First-principles data

Crystal, Space group, Method, Remark, Result
FePt2Ni, R3m, DFT (PBEsol), -, net spin moment 0.99 μB/atom
Al3BN4, P-6m2, SCAN, doubtful: it includes the strain energy of another functional's geometry, ΔE_mix vs. P-6m2 BN and P-6m2 AlN 452.9 meV/atom